DFT results

Calculations on WC-type tantalum(III) nitride(11-20) (8.8 Å thick film) with r2SCAN+rVV10 yield a density of states N(E) averaged over approximately EF ± 0.2 eV of 0.488 states/eV per atom.
With HSE06, we obtain for F3 Ir2 O2(001) in C2/c (8.1 Å thick film) a density of states N(E) averaged over approximately EF ± 0.2 eV of 0.164 states/eV per atom.
With HISS, we obtain for P1 Se3 Sn4 in I4/mmm a density of states N(E) averaged over approximately EF ± 0.2 eV of 0.320 states/eV per atom.
Calculations on Al5 Ga1 La2(010) in Amm2 (16.5 Å thick film) with N12 (remark: doubtful) yield a density of states N(E) averaged over approximately EF ± 0.2 eV of 0.518 states/eV per atom.
With HISS+SOC, we obtain for a (10-10)-oriented slab of Ca1 Hg1 Sn1 (thickness ~8 Å, Cd replacing the outermost Hg atoms) a density of states N(E) averaged over approximately EF ± 0.2 eV of 0.492 states/eV per atom.
With BEEF-vdW, we obtain for Ge2 Ir1 La1 Mg1(100) in I-4m2 (12.5 Å thick film) a density of states N(E) averaged over approximately EF ± 0.2 eV of 0.540 states/eV per atom.
With r2SCAN+D3(BJ)-ATM, we obtain for Au1 Ba2 Cu1(110) in Amm2 (9.7 Å thick film) a density of states N(E) averaged over approximately EF ± 0.2 eV of 0.747 states/eV per atom.
With HSE06, we obtain for Cu2 In4 Sr3 in C2/m a density of states N(E) averaged over approximately EF ± 0.2 eV of 0.410 states/eV per atom.
Calculations on Cu1 Sr1(11-20) in R-3m (6.4 Å thick film) with optB88-vdW yield a density of states N(E) averaged over approximately EF ± 0.2 eV of 0.626 states/eV per atom.
With MS-B86bl, we obtain for the (11-20) surface of PdAuIn in R-3m (6.6 Å film) a density of states N(E) averaged over approximately EF ± 0.2 eV of 0.342 states/eV per atom.
With r2SCAN, we obtain for Au1 Pd2(001) in C2/c (9.2 Å thick film) a density of states N(E) averaged over approximately EF ± 0.2 eV of 1.624 states/eV per atom.
Calculations on Mn1 Mo5 Nb6(001) in Immm (6.7 Å thick film) with PBEsol yield a density of states N(E) averaged over approximately EF ± 0.2 eV of 1.305 states/eV per atom.
Calculations on Au1 In2 Ni1(11-20) in P-3m1 (6.2 Å thick film) with HSE06 (remark: doubtful) yield a density of states N(E) averaged over approximately EF ± 0.2 eV of 0.383 states/eV per atom.
Calculations on B6 Nb2 Y1(10-10) in P6/mmm (14.1 Å thick film) with r2SCAN+SOC yield a density of states N(E) averaged over approximately EF ± 0.2 eV of 0.224 states/eV per atom.
Calculations on Ba4 P1 Sn1 in P4/mmm with r2SCAN+SOC yield a density of states N(E) averaged over approximately EF ± 0.2 eV of 0.589 states/eV per atom.
Calculations on Co2 Ge1 Ni2 Si3(110) in Fmm2 (8.8 Å thick film) with HISS yield a density of states N(E) averaged over approximately EF ± 0.2 eV of 0.149 states/eV per atom and a maximum site-projected spin moment of 1.651 μB.